* CsLuW2O8 (P2/c): r²SCAN phonon free energy Fph(50 K) 66 meV atom⁻¹, phonon free energy Fph(100 K) 63 meV atom⁻¹, phonon free energy Fph(200 K) 50 meV atom⁻¹, phonon free energy Fph(298 K) 30 meV atom⁻¹, phonon free energy Fph(600 K) -69 meV atom⁻¹, phonon free energy Fph(1000 K) -255 meV atom⁻¹
* L10 NiCu (P4/mmm): r²SCAN phonon free energy Fph(50 K) 36 meV atom⁻¹, phonon free energy Fph(100 K) 33 meV atom⁻¹, phonon free energy Fph(200 K) 19 meV atom⁻¹, phonon free energy Fph(298 K) -6 meV atom⁻¹, phonon free energy Fph(600 K) -126 meV atom⁻¹, phonon free energy Fph(1000 K) -343 meV atom⁻¹
* CdCl2-type NiI2: r2SCAN+U+rVV10 phonon free energy Fph(50 K) 19 meV atom⁻¹, phonon free energy Fph(100 K) 12 meV atom⁻¹, phonon free energy Fph(200 K) -16 meV atom⁻¹, phonon free energy Fph(298 K) -55 meV atom⁻¹, phonon free energy Fph(600 K) -221 meV atom⁻¹, phonon free energy Fph(1000 K) -501 meV atom⁻¹
* CdRb4Br6 (R-3c): r2SCAN+rVV10 phonon free energy Fph(50 K) 13 meV atom⁻¹, phonon free energy Fph(100 K) 4 meV atom⁻¹, phonon free energy Fph(200 K) -31 meV atom⁻¹, phonon free energy Fph(298 K) -78 meV atom⁻¹, phonon free energy Fph(600 K) -266 meV atom⁻¹, phonon free energy Fph(1000 K) -575 meV atom⁻¹
* Y4Te2SeS4 (C2/m): r2SCAN+rVV10 phonon free energy Fph(50 K) 31 meV atom⁻¹, phonon free energy Fph(100 K) 26 meV atom⁻¹, phonon free energy Fph(200 K) 6 meV atom⁻¹, phonon free energy Fph(298 K) -25 meV atom⁻¹, phonon free energy Fph(600 K) -163 meV atom⁻¹, phonon free energy Fph(1000 K) -405 meV atom⁻¹
* EuSeO3Cl (Pnma): r²SCAN phonon free energy Fph(50 K) 53 meV atom⁻¹, phonon free energy Fph(100 K) 49 meV atom⁻¹, phonon free energy Fph(200 K) 33 meV atom⁻¹, phonon free energy Fph(298 K) 7 meV atom⁻¹, phonon free energy Fph(600 K) -108 meV atom⁻¹, phonon free energy Fph(1000 K) -318 meV atom⁻¹
* NbTiBi3O9 (P21): r²SCAN phonon free energy Fph(50 K) 57 meV atom⁻¹, phonon free energy Fph(100 K) 55 meV atom⁻¹, phonon free energy Fph(200 K) 42 meV atom⁻¹, phonon free energy Fph(298 K) 21 meV atom⁻¹, phonon free energy Fph(600 K) -81 meV atom⁻¹, phonon free energy Fph(1000 K) -273 meV atom⁻¹
* SrGa2Se4 (Cccm): r2SCAN+rVV10 phonon free energy Fph(50 K) 27 meV atom⁻¹, phonon free energy Fph(100 K) 21 meV atom⁻¹, phonon free energy Fph(200 K) -1 meV atom⁻¹, phonon free energy Fph(298 K) -35 meV atom⁻¹, phonon free energy Fph(600 K) -182 meV atom⁻¹, phonon free energy Fph(1000 K) -437 meV atom⁻¹